DFT results

Crystal  Space group  System  Theory  Remark  Result
Si2N2O  Cmc21  H–vacancy complex (H(i)–V(N)), charge -1, spin 1/2, about C1 symmetry, nucleus: H with 1 Si at 1.54 Å, part of the defect, 1.54 Å from the atom with the most spin  r²SCAN on HSE06 geometries  this charge is never the stable one  isotropic ¹H HFCC a_iso 99.1 MHz; ¹H anisotropic hyperfine constant b (A∥ = a + 2b) -4.40 MHz; net spin within the atom's Voronoi cell 0.120 electrons
beta-Si3N4  P63/m  Ti on Si's site next to interstitial H, charge 0, spin 1/2, about Cs symmetry, nucleus: H with 1 N at 1.03 Å and 1 Ti at 2.32 Å, part of the defect, 2.32 Å from the atom with the most spin  r²SCAN on HSE06 geometries  -  isotropic ¹H HFCC a_iso 4.12 MHz; ¹H anisotropic hyperfine constant b (A∥ = a + 2b) 5.79 MHz; net spin within the atom's Voronoi cell 0.015 electrons
monoclinic HfO2  -  N–H complex (N(i)–H(i)), charge -1, spin 1/2, about C1 symmetry, nucleus: H with 1 N at 1.01 Å and 2 Hf at 2.45 to 2.51 Å, part of the defect, 1.01 Å from the atom with the most spin  HSE06 hybrid DFT  this charge is never the stable one  isotropic ¹H HFCC a_iso -36.8 MHz; ¹H anisotropic hyperfine constant b (A∥ = a + 2b) 21.1 MHz; net spin within the atom's Voronoi cell 0.022 electrons; s-orbital spin population in the atom's PAW sphere -0.009 electrons; Np↑ − Np↓ in the atom's PAW sphere 0.005 electrons
bixbyite In2O3  Ia-3  H–vacancy complex (H(i)–V(In)), charge -1, spin 1/2, on the In site with 6 O at a mean 2.19 Å, about C1 symmetry, nucleus: H with 1 O at 0.98 Å, part of the defect, 3.6 Å from the atom with the most spin  HSE06 hybrid DFT  this charge is never the stable one  isotropic ¹H HFCC a_iso 0.03 MHz; ¹H anisotropic hyperfine constant b (A∥ = a + 2b) 1.65 MHz; net spin within the atom's Voronoi cell -0.001 electrons
alpha-quartz SiO2  -  H–P complex (H(i)–P(Si)), charge +1, spin 1/2, about C1 symmetry, nucleus: H with 1 O at 0.96 Å, part of the defect, 3.22 Å from the atom with the most spin  DD-PBE0 on HSE06 geometries  this charge is never the stable one  isotropic ¹H HFCC a_iso -0.01 MHz; ¹H anisotropic hyperfine constant b (A∥ = a + 2b) 1.32 MHz; net spin within the atom's Voronoi cell 0.001 electrons
4H-SiC  P63mc  H–As complex (H(i)–As(Si)), 4H polytype, charge +1, spin 1/2, on the quasi-cubic site of Si, about Cs symmetry, nucleus: H with 1 C at 1.13 Å, part of the defect, 3.51 Å from the atom with the most spin  PBEsol on HSE06 geometries  this charge is never the stable one  isotropic ¹H HFCC a_iso 233 MHz; ¹H anisotropic hyperfine constant b (A∥ = a + 2b) 2.61 MHz; net spin within the atom's Voronoi cell 0.106 electrons
h-BN  P63/mmc  interstitial H next to interstitial H, at the measured lattice, charge +1, spin 1/2, about Cs symmetry, nucleus: H with 1 B at 1.34 Å, part of the defect and with the most spin  PBEsol on HSE06 geometries  this charge is never the stable one  isotropic ¹H HFCC a_iso 612 MHz; ¹H anisotropic hyperfine constant b (A∥ = a + 2b) 10.3 MHz; net spin within the atom's Voronoi cell 0.300 electrons
ordered Hf0.5Zr0.5O2  Pc  O–H complex (O(i)–H(i)), polar orthorhombic phase, Hf and Zr in alternate (001) planes, charge 0, spin 1/2, about C1 symmetry, nucleus: H with 1 O at 0.99 Å and 1 Zr at 2.27 Å, part of the defect, 3.2 Å from the atom with the most spin  PBEsol on HSE06 geometries  this charge is never the stable one  isotropic ¹H HFCC a_iso 4.90 MHz; ¹H anisotropic hyperfine constant b (A∥ = a + 2b) 2.44 MHz; net spin within the atom's Voronoi cell 0.004 electrons
corundum (Al2O3)  -  H–C complex (H(i)–C(Al)), charge -1, spin 1/2, about C1 symmetry, nucleus: H with 1 C at 1.05 Å, part of the defect, 1.05 Å from the atom with the most spin  HSE06 hybrid DFT  this charge is never the stable one  isotropic ¹H HFCC a_iso -21.6 MHz; ¹H anisotropic hyperfine constant b (A∥ = a + 2b) 20.6 MHz; net spin within the atom's Voronoi cell 0.027 electrons; s-orbital spin population in the atom's PAW sphere -0.005 electrons; Np↑ − Np↓ in the atom's PAW sphere 0.004 electrons